Computed values

| compound | case | method | IAO-derived charge of the germanium center [e] | leaving-hydrogen IAO charge [e] |
|---|---|---|---|---|
| the second transition state in the aqueous cleavage of the Ge-H bond of GeH2(GeH3)-H (a cluster model of germanium) by OH⁻ with N(CH3)4⁺ | 3 further explicit waters, etchant at 1 mol/L, its parts already together, direct path with no adduct; at this point: H transfer | ωB97M-V/SMD//B3LYP-D4 | 0.68 | -0.50 |